Computed values

Formula	Symmetry	Case	Functional	Remark	Calculated band gap Eg [eV]	experimental value
SrAl2S4	I422	-	DD-RSH-CAM	-	5.68	-
CaPdAl6	P4/mmm	-0.8% biaxial strain in the (001) plane	HSE06 hybrid DFT	-	0.00	-
rhombohedral SnGeSSe	R3m	-	SCAN+rVV10	-	0.36	-
cubic MgAuSb	F-43m	-	HSE06 hybrid DFT	-	0.00	-
tetragonal MgIr2Ga	P4/mmm	+1.5% biaxial strain in the (100) plane, other dimensions held	AM05	-	0.00	-
tetragonal AuCuSb2Se4	I-4	-	GGA-PBEsol	doubtful: the gap is so narrow that the bands may be crossed or inverted	0.14	-
orthorhombic Ca3YLu2Rh6	Cmmm	-	DFT-LDA	-	0.00	-
BaBiAs	P21/m	-	DFT-LDA	-	0.00	-
B2 FeSi	-	-	N12-SX	-	0.00	FeSi (cubic, P213): band gap = 0.06 eV (approximate, below 100 K; gap closes at higher temperature)
InSbO3	R3m	-	HSE06 hybrid DFT	-	4.12	-
2H-AlN	-	-0.5% uniaxial strain along [0001]	HSE06 hybrid DFT	-	5.63	unstrained AlN (wurtzite, P63mc): band gap = 6.28 eV (300 K)
rock-salt InP	-	+1% biaxial strain in the (110) plane, other dimensions held	HSE06 hybrid DFT	-	0.00	unstrained InP (F-43m): band gap = 1.35 eV (300 K)